PtZn2 [P-3m1, trigonal] was studied in RPA@PBEsol (remark: doubtful: it includes the strain energy of another functional's geometry), where its formation energy from the elements equals -0.27 eV per atom.

Within r2SCAN, MgNi2Ga [P4/mmm, tetragonal] is found to have a formation energy from the elements of -0.29 eV per atom.

FeGeO3 [Pmma, orthorhombic] was studied in LDA (remark: doubtful: it includes the strain energy of another functional's geometry), where its formation energy from the elements equals -1.51 eV per atom.

Within r2SCAN, ScInN2 [R3m, rhombohedral] is found to have a formation energy from the elements of -0.99 eV per atom.

HfTa2W3C6 [P4/mmm, tetragonal] was studied in PET-MAD-S 1.6 (machine-learned potential), where its formation energy from the elements equals -0.31 eV per atom.

Within LDA, Y3TeS2 [P-3m1, trigonal] (remark: doubtful: it includes the strain energy of another functional's geometry) is found to have a formation energy from the elements of -1.97 eV per atom.

HfMoB4 [P6/mmm] was studied in LDA, where its formation energy from the elements equals -0.72 eV per atom.

Pb2CdSeSTe [Cm, monoclinic] was studied in r2SCAN+SOC (remark: doubtful: it includes the strain energy of another functional's geometry), where its formation energy from the elements equals -0.51 eV per atom.

Within HSE06, Sr2Ru4GaGeAs2 [Amm2, orthorhombic] is found to have a formation energy from the elements of -0.68 eV per atom.

Within r2SCAN, MoW3Ir2Cu2 [C222, orthorhombic] is found to have a formation energy from the elements of 0.13 eV per atom.

InAlSb2 [R3m] was studied in HSE06, where its formation energy from the elements equals -0.24 eV per atom.

KLaF4 [P4/mmm, tetragonal] was studied in AM05, where its formation energy from the elements equals -3.69 eV per atom.

Hf3S4Se2 [Cm, monoclinic] was studied in rVV10, where its formation energy from the elements equals -1.56 eV per atom.

Zn2Hg2SeTe3 [P3m1, trigonal] was studied in r2SCAN, where its formation energy from the elements equals -0.37 eV per atom.

Within MACE-MPA-0 (machine-learned potential), CaSiTeO6 [P-6c2, hexagonal] is found to have a formation energy from the elements of -2.29 eV per atom.

Within PET-OMAD-S (machine-learned potential), Ta2TiV2N5 [P3m1, trigonal] is found to have a formation energy from the elements of -1.40 eV per atom.